First-principles data

DFT (r2SCAN) predicts that R3m-phase InGaZnO4 doped on the O site at Br/(Br + O) = 6.25 at.% (3.1×10²¹ Br atoms/cm³) (Ga and Zn separated into different layers, periodic neutral dopants, 1Ga+3Zn neighbor site, undoped r2SCAN lattice parameters, site sym. 3m, w/o SOC) (remark: not checked against measurements; the structure may be peculiar to so small a cell) has a height of the Fermi level above the conduction band bottom for rigid-band doping of the pure crystal to the same free-electron density of 1.979 eV and a g(E_F) of the undoped host in the rigid-band model at equal electron concentration of 3.4e+21 per eV per cm³.
HSE06//r2SCAN+rVV10 gives a single Hf atom adsorbed on monolayer WSe2 (remark: the same calculation in r2SCAN+rVV10 missed its lab check on barriers; the adatom is metastable, as it's lower once it enters or rearranges the surface) a lowest hopping diffusion barrier of 0.577 eV.
DFT (r2SCAN) gives BAs (boron monoarsenide) in F-43m, no. 216 (strained along the (100) plane normal, no lateral cell relaxation) a longitudinal elastic constant C_L in the small-strain limit of 287 GPa.
ωB97X-D3(BJ) predicts that the gas-phase reaction WO(CH3O)3Cl + CH3OH → WO(CH3O)4 + HCl has a newly formed W–O bond distance in product 1 of 1.90 Å, a Mayer bond order of the first product's new tungsten–oxygen bond of 1.04, a q_W (Hirshfeld, product 1) of 0.88 e, a length of the newly formed H–Cl bond in the second product of 1.28 Å and a MBO of the newly formed H–Cl bond in product 2 of 0.99.
DFT (r2SCAN) gives an O atom (bonded to 1 In and 2 Ga; 1.85 Å from the defect) at an O vacancy (charge +2; the missing O was bonded to 3 Ga; nearest metals Ga at 2.3 Å, Ga at 2.3 Å, Ga at 2.9 Å, Zn at 3.0 Å and Ga at 3.0 Å) in non-crystalline In–Ga–Zn oxide with [In]:[Ga]:[Zn] = 1:4:1 (remark: such values missed their lab check; a learned potential made the glass; includes a lasting rearrangement of the glass; the sign means little, as η is near 1) a nuclear quadrupole coupling constant C_Q of ¹⁷O of 4.58 MHz and an EFG asymmetry parameter η of 1.
r2SCAN+rVV10 on rev-vdW-DF2 geometries predicts that an ordered monolayer of the carboxylic acid C12H24O3 (R-COOH → RCOO* + ½ H2, R = 11-hydroxyundecyl) on clean Co(0001) (remark: not checked against measurements; a small difference, which magnifies errors) has a ΔE per added molecule (3.81 → 4.76 molecules/nm², ΔE < 0 favorable) of -2.3 eV and a ΔE per added molecule (4.76 → 5.44 molecules/nm², ΔE < 0 favorable) of -3.1 eV.
LAK on r2SCAN geometries gives a Zn atom (with a share of the trapped electrons; neighbours O at 1.87, 2.13 and 2.18 Å; nearest metal Ga at 2.48 Å; 1.41 Å from the defect) at an O vacancy (charge 0; the missing O was bonded to 1 Ga and 2 Zn; nearest metals Zn at 1.4 Å, Ga at 1.7 Å, Zn at 1.9 Å, Ga at 3.1 Å and Ga at 3.4 Å) in amorphous Ga-Zn oxide (Ga:Zn = 1:1) (remark: such values missed their lab check; a learned potential made the glass) a ⁶⁷Zn C_Q of -27.7 MHz and an EFG asymmetry parameter η of 0.63.
rev-vdW-DF2 gives (2,4-dimethylpentadienyl)(ethylcyclopentadienyl)ruthenium adsorbed on bare Mo(110) (molecularly adsorbed at 0.89 per nm²) (remark: the same calculation in r2SCAN+rVV10 missed its lab check; partly dissociated, with a bond stretched by over 18%) an E_ads (negative for stable adsorption) of -3.71 eV.
DFT (r2SCAN) gives In2O3 (Ia-3) with Ti on 1.56% of the In sites (4.8×10²⁰ cm⁻³) (periodic array of neutral dopants, site beside 6 O, at the undoped r2SCAN lattice, site symmetry 2, no spin-orbit coupling) (remark: the same calculation in HSE06 missed its lab check; another form is close in energy, and other methods may prefer it) a Moss–Burstein shift from rigid-band filling of the pure host to the same electron concentration of 0.854 eV, an optical effective mass of the undoped host in the rigid-band approximation at the same electron concentration of 0.329 m_e and a rigid-band unscreened plasma energy of the pristine host at equal electron density of 1.41 eV.
LAK on r2SCAN geometries gives a Ga atom (bonded to 4 O; 3.68 Å from the defect) at interstitial H (charge +1; as a hydroxyl; nearest metals In at 2.5 Å, In at 2.7 Å, Ga at 2.7 Å, In at 2.7 Å and In at 2.9 Å) in amorphous In-Ga-O with In:Ga = 2:1 (remark: such values missed their lab check; a learned potential made the glass) a ⁷¹Ga quadrupolar coupling constant C_Q of 24.0 MHz.
rev-vdW-DF2 gives the transfer of one hydrogen atom from CHCCHCC* to the surface, leaving CCCHCC*, on O-modified CoAl(110) (Al/Co-terminated, 4.4 preadsorbed O/nm²) (surface cell area 0.91 nm²) (remark: this method missed its lab check on clean surfaces' barriers; counts from the reactant's rearranged layer) a difference in gas-referenced transition-state energy between the covered and clean surfaces (covered − clean) of 0.06 eV.
RPBE//rev-vdW-DF2 predicts that adsorbed SiBr + adsorbed H → adsorbed HBr + adsorbed Si over W(110) (remark: not checked against measurements) has a reaction energy for separately adsorbed reactants and products of 1.83 eV.
r2SCAN+rVV10 predicts that 2H-MoSe2:O (P63/mmc, 6.25% Se-site substitution, [O] = 2.0×10²¹ cm⁻³) (bulk, neutral dopants in a periodic supercell, pristine r2SCAN+rVV10 lattice constants, 3m site symmetry) (remark: not checked against measurements) has a mean O nearest-neighbour bond length of 2.083 Å, an off-site displacement of the oxygen atom of 0.61 Å and a mean bond distance between the atom to be replaced and its first neighbours in the perfect host crystal of 2.530 Å.
PBE0-D3(BJ)/SMD//B3LYP-D4 gives the aqueous hydrolysis of the Si-O bond of Si(NH2)3-OSiH3 (SiON cluster model) assisted by NH3 (with 3 extra explicit water molecules and 1 M etchant, via an associative route) (remark: this method missed its lab check; in ωB97M-V/SMD it lies below a neighboring minimum, so is no barrier from that side) a Gibbs free energy of the second transition state (H transfer) relative to the separated reactants at 25 °C of 34.1 kJ mol⁻¹.
HISS gives Ni on Hf's site in HfSiO4 in I41/amd (net spin 2 μB at charge -2 and 1 μB at charge -3) (remark: such values missed their lab check) a relaxation energy in charge state -2, from the equilibrium geometry of charge state -3 of 1.09 eV, an electron–phonon coupling strength (Huang–Rhys factor) in charge state -2, from the geometry of charge state -3 of 25, a ħω_eff, charge state q = -2, along the -2/-3 configuration coordinate of 37 meV, a relaxation energy in charge state -3, from the equilibrium geometry of charge state -2 of 1.24 eV, an electron–phonon coupling strength (Huang–Rhys factor) in charge state -3, from the geometry of charge state -2 of 36 and a ħω_eff, charge state q = -3, along the -2/-3 configuration coordinate of 28 meV.
TASK on r2SCAN geometries predicts that MgZnO2 (Pmc21) with Sn on 6.25% of the Zn sites (1.3×10²¹ cm⁻³) (ordered alloy, periodic array of neutral dopants, at the undoped r2SCAN lattice, no spin-orbit coupling) (remark: not checked against measurements) has a doping-induced shift of the lowest VBM-derived level of -0.263 eV, a VBM spectral weight (lowest split component) of 8 %, an energy of the second-lowest VBM-derived level in the doped crystal relative to the undoped VBM of 0.017 eV and a spectral weight of the second-lowest VBM-derived level of 77 %.
PBEsol on HSE06 geometries predicts that La-site Ti in hexagonal lanthanum(III) oxide (charge 0, spin 1/2, about Cs symmetry, nucleus: Ti with 4 O at 1.91 to 2.03 Å, part of the defect and with the most spin) (remark: transition-metal guests' couplings missed their lab check; much of the isotropic part may be the PAW potential's error; the orbital term is left out, and may be large) has a ⁴⁷Ti isotropic hyperfine coupling constant of 28.5 MHz.
DFT (r2SCAN) gives the Be–Ge complex (Be_Ga–Ge_Ga) in wurtzite gallium mononitride (charge state 0) (remark: such values missed their lab check) a N 1s XPS binding energy shift from the pristine host (initial-state approximation, one atom 1.1 Å away from the defect center) of 0.12 eV, a N 1s XPS binding energy shift from the pristine host (initial-state approximation, one atom 2.0 Å away from the defect center) of -0.45 eV, an initial-state N 1s BE shift vs. the perfect crystal (avg. of 2 atoms, 2.5 Å from defect center) of 0.54 eV, an initial-state N 1s BE shift vs. the perfect crystal (avg. of 2 atoms, 2.9 Å from defect center) of -0.51 eV, a N 1s XPS binding energy shift from the pristine host (initial-state approximation, one atom 3.3 Å away from the defect center) of 0.58 eV and a N 1s XPS binding energy shift from the pristine host (initial-state approximation, one atom 4.6 Å away from the defect center) of -0.21 eV.
r2SCAN+rVV10 predicts that one Kr atom in amorphous Al2SiO5 (remark: not checked against measurements; a learned potential made the glass; in some cells counted from a lower form of the glass, or one of the path's saddles is unconfirmed, so the barrier may be too low) has a median diffusion barrier over 5 cells (highest point on the lowest-barrier path through the glass, relative to the lowest-energy site) of 3.53 eV and an E_diff incl. ZPE (top of easiest path through the glass vs. lowest site, median of 5 cells) of 3.54 eV.
ωB97M-V//ωB97X-D3(BJ) predicts that the vapor-phase protonolysis of Sn(N(CH3)2)4 with N2H4, yielding Sn(N(CH3)2)3(NH2NH) + HN(CH3)2 (remark: this method missed its lab check on activation energies) has an enthalpy barrier at 298 K with respect to the free reactants on the singlet potential energy surface of 31.0 kJ mol⁻¹.
DFT (r2SCAN) predicts that a Ga atom (bonded to 4 O; 3.83 Å from the defect) at an O vacancy with one H 2.8 Å away (charge -1; as H on metal; the missing O was bonded to 1 Ga and 2 Zn; the metals nearest to the vacant site are Zn at 1.5 Å, Ga at 1.6 Å, Zn at 1.9 Å, Zn at 3.2 Å and Zn at 3.5 Å) in amorphous Ga-Zn-O with Ga:Zn = 1:5 (remark: not checked against measurements; a learned potential made the glass; metals trap two of the electrons, and in HSE06 such forms are almost never as stable as charge +1; without the cell's charged background, about 0.2 eV higher per unit of positive charge; with the core hole its sign may differ) has an initial-state Ga 1s core-level binding energy shift relative to the Ga average in the defect-free film of -0.16 eV and an initial-state contribution to the Ga 1s binding energy shift, referenced to the same atom with no defect present of -0.10 eV.
DFT (PBEsol) predicts that the C–N complex (C_S–N_S) in 2H-molybdenum(IV) sulfide in P6_3/mmc, no. 194 (2H, expt. lattice, q = -1, defect point group C_3v) has a carbon–nitrogen bond distance in the defect center of 1.548 Å.
rev-vdW-DF2 gives the reaction Ru(PF3)5* → Ru(PF3)4* + PF3* on Ru(0001) precovered with 2.5 I per nm² (1.59 nm² cell) (remark: this method puts whole depositions too far uphill; an adsorbed state may be short-lived; the layer rearranges into a lower form than its reference; the layer has a lower arrangement that the search missed; the search may have missed a lower arrangement of the layer) a reaction energy for separately adsorbed reactants and products of -2.91 eV.
PBEsol on HSE06 geometries predicts that B-site Mn in c-boron nitride (charge -1, spin 5/2, about Td symmetry, nucleus: N with 4 B at 1.54 to 1.57 Å, 3.99 Å from the atom with the most spin, mean of 12 alike) has an isotropic part of the nitrogen-14 hyperfine tensor of 1.28 MHz, a dipolar hyperfine coupling T of ¹⁴N (A∥ = A_iso + 2T) of 0.18 MHz, a ¹⁴N NQCC of -0.49 MHz and a Voronoi spin population of the atom of 0.010 electrons.
HISS gives Cu on In's site near the interface of amorphous HfO2 on amorphous In3GaZn2O8 (0.6 Å into the amorphous In3GaZn2O8 from interface 2, at a site bonded to 6 O) (remark: one site in one model; includes a wider rearrangement of the stack; involves a charge at which the stack's own anions bond to each other; not converged with the cell's size) a thermodynamic charge-state transition energy (+1/0) measured from the valence band top of amorphous In3GaZn2O8 of 1.87 eV.
LAK ΔSCF on r2SCAN geometries gives an In atom (with a share of the trapped electrons; neighbours O at 2.06, 2.16, 2.18 and 2.43 Å; nearest metal In at 2.85 Å; 2.09 Å from the defect) at an O vacancy holding one H (charge -1; as H on metal; the missing O was bonded to 3 In and 1 Zn; nearest metals In at 2.1 Å, In at 2.1 Å, Zn at 2.2 Å, In at 2.6 Å and Zn at 3.7 Å) in non-crystalline In–Ga–Zn oxide with [In]:[Ga]:[Zn] = 10:1:1 (remark: not checked against measurements; a learned potential made the glass; it may ionize in a larger cell; metals trap two of the electrons, and in HSE06 such forms are almost never as stable as charge +1; without the cell's charged background, about 0.2 eV higher per unit of positive charge) an E_B(In 3d) − ⟨E_B(In 3d, defect-free film)⟩ of -0.34 eV.
HSE06 on r2SCAN geometries predicts that an O atom (bonded to 3 In and 2 Zn; 3.31 Å from the defect) at an O vacancy holding one H (charge +1; as H on metal; the missing O was bonded to 3 In; nearest metals In at 1.9 Å, In at 2.3 Å, In at 2.6 Å, Zn at 3.3 Å and Zn at 3.3 Å) in amorphous In-Zn-O with In:Zn = 1:1 (remark: such values missed their lab check; a learned potential made the glass; includes a lasting rearrangement of the glass; the sign means little, as η is near 1) has a nuclear quadrupole coupling constant C_Q of ¹⁷O of 0.96 MHz.
hybrid DFT (HSE06) gives Ga-site Mg in zinc-blende gallium monophosphide (most stable configuration of each charge state) (remark: not checked against measurements) a V_rel (q = -1, E_F = VBM) of 6.8 Å³, a relaxation volume ΔV_rel of the -1 charge state, Fermi energy at the conduction band edge of 10.0 Å³, a dΔE_f/dε for (001) in-plane biaxial strain (positive in tension), q = -1, ε_F = 0 at the VBM of -42 meV/% and a ∂E_form/∂ε for [110] uniaxial loading with free lateral relaxation, tensile strain positive, charge -1, Fermi energy at the VBM of -21 meV/%.
DFT (r2SCAN) gives an O atom (bonded to 2 In and 1 Zn; to 3 In and 1 Zn without the defect; 2.89 Å from the defect) at an O vacancy holding one H (charge -1; as H on metal; the missing O was bonded to 1 In and 2 Zn; nearest metals Zn at 1.9 Å, Zn at 2.0 Å, In at 2.4 Å, In at 2.7 Å and Zn at 2.8 Å) in non-crystalline In–Ga–Zn oxide with [In]:[Ga]:[Zn] = 5:1:6 (remark: such values missed their lab check; a learned potential made the glass; metals trap two of the electrons, and in HSE06 such forms are almost never as stable as charge +1) a nuclear quadrupole coupling constant C_Q of ¹⁷O of 2.10 MHz and an EFG asymmetry parameter η of 0.65.
RPBE//r2SCAN+rVV10 gives the etch step Cl2(g) → Cl (on a further Br) + Cl (on a further Ge), with the surface's Ge-Br parted, which frees BrCl (the first reaction of Cl2 near the Ge-Ge back bond of (*Ge)3GeBr) on Ge(111) capped by a monolayer of Br, one on each topmost Ge (1.25 nm² surface cell) (remark: not checked against measurements) an initial-state adsorption energy E_ads (negative values indicate binding) of 0.08 eV and a reaction energy with the separated reactants as the zero of energy of -0.30 eV.
RPBE on r2SCAN geometries gives Mo on Al's site in Ru2Al3 in I4/mmm (the lowest of the inequivalent sites, rich limits set by the pure elements or spontaneous vacancies, ignoring other compounds) (remark: not checked against measurements) a dissolution energy of Mo from bulk Mo (Ru-rich) of 0.06 eV and a dissolution energy of Mo from bulk Mo (Al-rich) of 1.18 eV.
rev-vdW-DF2 gives C2 adsorbed on Al/Cu-terminated θ-CuAl2 (101) slab (remark: the surface itself rearranges) a minimum adsorbate–surface C–Cu distance of 2.03 Å, a minimum adsorbate–surface C–Al distance of 2.01 Å and a r(C–C) within the adsorbate of 1.32 Å.